| Crystal | Space group | System | Theory | Remark | Result | observed |
|---|---|---|---|---|---|---|
| 3R-indium monoselenide | - | - | revM11 | - | calculated smallest direct gap 5.061 eV | smallest direct gap = 1.35 eV (rhombohedral) |
| Ba3Sc2Bi4 | C2/m | -0.75% biaxial strain in the (100) plane | PET-MAD-S 1.6+D3(BJ) (machine-learned potential) | - | cell volume per atom 38.5 Å³/atom | - |
| Ti2N2BrI | No. 25 | - | HSE06+D3(BJ) | - | calculated smallest direct gap 0.690 eV | - |
| UCo2Ni2In | No. 6 | - | DFT-LDA | - | calculated VBM–CBM gap 0.00 eV | - |
| Y5ScRh3Pd3 | No. 44 | - | EV93 | - | DOS near E_F (about ±0.4 eV) 0.571 states/eV per atom | - |
| Ca3Ag2In | P4/mmm | - | WC | doubtful | DOS near E_F (about ±0.2 eV) 0.680 states/eV per atom | - |
| Sc2NiB4 | No. 72 | - | DFT (PBEsol) | - | formation energy -0.02 eV per atom | - |
| HfTiVTe6 | No. 156 | - | r2SCAN+D3(BJ) | - | a 3.827 Å; length of lattice vector c 19.60 Å; mass density 6.968 g/cm^3; nearest-neighbor distance averaged over all atoms 2.785 Å; shortest Te–X distance (X in the first shell) 2.731 Å; maximum first-shell Te–neighbour separation r_max 2.853 Å | - |